Computed values

- interstitial O near the interface of amorphous Al2O3 on β-Ga2O3(-201), 0.7 Å into the β-Ga2O3 from interface 1, bonded to 3 Ga at charge +1, bonded to 3 Ga at charge -2: HSE06 (remark: one site in one model; the defect moves or rebonds away from this site; this method missed its lab check) vertical level above valence band of β-Ga2O3 (charge +1 to 0) 3.12 eV, ionic relaxation energy in charge state 0 after a vertical transition from charge state +1 1.78 eV, configuration coordinate displacement ΔQ for the +1/0 transition 3.0 amu^½ Å